When a Zr₂IrPtSi₂(100) slab (Pmn2₁) (film thickness 7.8 Å) is calculated with r2SCAN meta-GGA, the γ_surf is 2.47 J/m2. When a Ru₂Co₂CuAl₅(101) slab (P4/mmm) (film thickness 11.6 Å) is calculated with SevenNet-l3i5 (machine-learned potential), the γ_surf is 2.26 J/m2. When the (100) surface of RbKPtTe2 (Imm2) (10.0 Å film) is calculated with r2SCAN+rVV10 (remark: doubtful: it includes the strain energy of another functional's geometry), the γ_surf is 0.82 J/m2. We ran PET-MAD-S 1.6 (machine-learned potential) on a Cd₃Zn₂SeTe₄(112̄0) slab (R3m) (film thickness 6.6 Å) and found that its γ_surf is 0.33 J/m2. We ran DFT (PBEsol) on a V₈Mo(100) slab (I4/mmm) (film thickness 8.9 Å) and found that its γ_surf is 2.84 J/m2. When a KO₃I(010) slab (P2₁/m) (film thickness 9.6 Å) is calculated with vdW-DF2 (remark: doubtful: it includes the strain energy of another functional's geometry), the γ_surf is 0.37 J/m2. When a Hf₄TaN₄(001) slab (I4/m) (film thickness 4.5 Å) is calculated with r2SCAN+SOC, the γ_surf is 1.83 J/m2. When a CaLaPTe(112̄0) slab (R3m) (film thickness 6.5 Å) is calculated with r2SCAN+SOC (remark: doubtful: it includes the strain energy of another functional's geometry), the γ_surf is 1.00 J/m2. We ran r2SCAN meta-GGA on a TaPt₂(001) slab (Cmcm) (film thickness 4.7 Å) and found that its γ_surf is 1.90 J/m2. When the (101) surface of Ti5In4Al (P4/mmm) (8.7 Å film) is calculated with r2SCAN meta-GGA, the γ_surf is 1.68 J/m2. When a HgGeSe(100) slab (Pmn2₁) (film thickness 9.7 Å) is calculated with HSE06 hybrid DFT (remark: doubtful: it includes the strain energy of another functional's geometry), the γ_surf is 0.16 J/m2. When a BaPd₂Au(112̄0) slab (R3̄m) (film thickness 11.6 Å) is calculated with r2SCAN meta-GGA, the γ_surf is 0.93 J/m2. When a MgYRh(101̄0) slab (P6̄2m) (film thickness 12.5 Å) is calculated with r2SCAN meta-GGA, the γ_surf is 1.22 J/m2. When a Ti₄InSbN₂(112̄0) slab (P6̄m2) (film thickness 6.3 Å) is calculated with MACE-MPA-0 (machine-learned potential), the γ_surf is 1.51 J/m2. We ran CHGNet 0.3.0 (machine-learned potential) on a bismuth oxysulfide(001) slab (Pnnm) (film thickness 5.7 Å) and found that its γ_surf is 0.62 J/m2. We ran r2SCAN meta-GGA on the (100) surface of In3B2PAs4 (Imm2) (3.8 Å film) and found that its γ_surf is 0.40 J/m2.